According to PBEsol+DMFT, NiAs-type titanium monosulfide has a largest paramagnetic-state d-shell local moment at long times of 0.196 μ_B, a maximum instantaneous local moment of a d shell of 1.622 μ_B and a m*/m_band of 1.289. According to PBEsol+DMFT, triple perovskite barium cobalt tantalate has a largest paramagnetic-state d-shell local moment at long times of 2.850 μ_B and a maximum instantaneous local moment of a d shell of 2.882 μ_B. At the PBEsol+DMFT level, orthorhombic Cr₂Pd₆Ni in Fmmm, orthorhombic (remark: not the ground state) shows a largest paramagnetic-state d-shell local moment at long times of 3.699 μ_B and a maximum instantaneous local moment of a d shell of 3.901 μ_B. According to PBEsol+DMFT, NiB in Cmcm has a largest paramagnetic-state d-shell local moment at long times of 0.000 μ_B and a maximum instantaneous local moment of a d shell of 1.054 μ_B. At the PBEsol+DMFT level, the (001) surface of Mn4CuS8 in F-43m (9.2 Å film) (remark: not the ground state) shows a largest paramagnetic-state d-shell local moment at long times of 3.385 μ_B and a maximum instantaneous local moment of a d shell of 3.587 μ_B. According to PBEsol+DMFT, the (11-20) surface of RuCo2Ni in P-6m2 (3.8 Å film) has a largest paramagnetic-state d-shell local moment at long times of 1.568 μ_B, a maximum instantaneous local moment of a d shell of 1.875 μ_B and a m*/m_band of 5.142. At the PBEsol+DMFT level, a substitutional N impurity at the O site (N_O) (5-fold site) in trigonal Ba₃NiGe₂O₈ in P3̄m1, trigonal (1 out of 16) shows a largest paramagnetic-state d-shell local moment at long times of 1.872 μ_B and a maximum instantaneous local moment of a d shell of 1.907 μ_B. According to PBEsol+DMFT, a neutral O vacancy (site 2 of 4) in LiNiSO4F in P-1 (32-atom cell) has a largest paramagnetic-state d-shell local moment at long times of 1.913 μ_B and a maximum instantaneous local moment of a d shell of 1.936 μ_B. According to PBEsol+DMFT, orthorhombic Nb₂WRuO₈(010) surface in Cmmm, orthorhombic (film thickness 6.9 Å) has a largest paramagnetic-state d-shell local moment at long times of 0.727 μ_B, a maximum instantaneous local moment of a d shell of 1.400 μ_B and a m*/m_band of 2.022. At the PBEsol+DMFT level, a neutral Al-on-Fe antisite defect (Al_Fe) in tetragonal Fe₂Al₃ in I4/mmm, tetragonal (cell size N_atoms = 25) shows a largest paramagnetic-state d-shell local moment at long times of 0.275 μ_B and a maximum instantaneous local moment of a d shell of 1.622 μ_B. At the PBEsol+DMFT level, orthorhombic CrRu₂(010) surface in Pnma, orthorhombic (film thickness 4.0 Å) shows a largest paramagnetic-state d-shell local moment at long times of 1.495 μ_B, a maximum instantaneous local moment of a d shell of 2.565 μ_B and a m*/m_band of 2.247. At the PBEsol+DMFT level, tetragonal TiTa₂Ge₂ in P4/mbm, tetragonal shows a largest paramagnetic-state d-shell local moment at long times of 0.097 μ_B, a maximum instantaneous local moment of a d shell of 1.601 μ_B and a m*/m_band of 1.083. At the PBEsol+DMFT level, the (100) surface of YCo2P2 in P4/nmm (3.9 Å film) shows a largest paramagnetic-state d-shell local moment at long times of 0.567 μ_B, a maximum instantaneous local moment of a d shell of 1.491 μ_B and a m*/m_band of 1.715. At the PBEsol+DMFT level, a neutral Ni-on-Mg antisite defect (Ni_Mg) in tetragonal MgNi₄P₂ in P4₂/mnm, tetragonal (cell size N_atoms = 28) shows a largest paramagnetic-state d-shell local moment at long times of 0.104 μ_B and a maximum instantaneous local moment of a d shell of 1.003 μ_B. According to PBEsol+DMFT, a 2D slab of trigonal MnS₂ (manganese disulfide) in P3̄m1, trigonal (1L) has a largest paramagnetic-state d-shell local moment at long times of 2.943 μ_B and a maximum instantaneous local moment of a d shell of 3.209 μ_B. According to PBEsol+DMFT, a film with its surfaces parallel to the (001) planes of Fe₂AgS₃ (around 11 angstroms thick, outermost sulfur swapped out for tellurium) has a largest paramagnetic-state d-shell local moment at long times of 2.252 μ_B and a maximum instantaneous local moment of a d shell of 2.584 μ_B. According to PBEsol+DMFT, the (110) surface of full-Heusler TiMn2Ge in Fm-3m (4.1 Å film) has a largest paramagnetic-state d-shell local moment at long times of 1.725 μ_B, a maximum instantaneous local moment of a d shell of 2.530 μ_B and a m*/m_band of 3.506. At the PBEsol+DMFT level, cubic MgZrRhIn in F4̄3m, cubic shows a largest paramagnetic-state d-shell local moment at long times of 0.033 μ_B and a maximum instantaneous local moment of a d shell of 1.194 μ_B. At the PBEsol+DMFT level, a substitutional Sn impurity at the Fe site (Sn_Fe) in ε-iron monosilicide in P2₁3, cubic (12.5% Sn-doped) shows a largest paramagnetic-state d-shell local moment at long times of 0.307 μ_B and a maximum instantaneous local moment of a d shell of 1.635 μ_B. According to PBEsol+DMFT, tetragonal IrRhNi₂(100) surface in I4̄m2, tetragonal (film thickness 5.4 Å) has a largest paramagnetic-state d-shell local moment at long times of 0.303 μ_B, a maximum instantaneous local moment of a d shell of 1.275 μ_B and a m*/m_band of 1.552. According to PBEsol+DMFT, a neutral O monovacancy (V_O) (next to 4 Li and 2 Ru) in monoclinic Li₃RuO₄ in P2/c, monoclinic (cell size N_atoms = 32) has a largest paramagnetic-state d-shell local moment at long times of 2.366 μ_B and a maximum instantaneous local moment of a d shell of 2.681 μ_B. According to PBEsol+DMFT, rhombohedral Cs₄CdNi₃F₁₂ in R3̄m, rhombohedral has a largest paramagnetic-state d-shell local moment at long times of 1.933 μ_B and a maximum instantaneous local moment of a d shell of 1.950 μ_B. At the PBEsol+DMFT level, S substituting for O (next to 2 Fe and 2 Ti) in FeTi2O5 in P-1 (1 in 20) shows a largest paramagnetic-state d-shell local moment at long times of 3.809 μ_B and a maximum instantaneous local moment of a d shell of 3.841 μ_B. According to PBEsol+DMFT, trigonal LaNiO₆I in P312, trigonal has a largest paramagnetic-state d-shell local moment at long times of 1.869 μ_B and a maximum instantaneous local moment of a d shell of 1.908 μ_B.